Computed values

(213̄1) twin boundary in hcp Ru with C solute, 0.93 nm² per solute atom by r2SCAN meta-GGA (remark: this method missed its lab check) → segregation energy at the most stable site, relative to an interstitial site in bulk Ru (negative = favorable segregation) -1.44 eV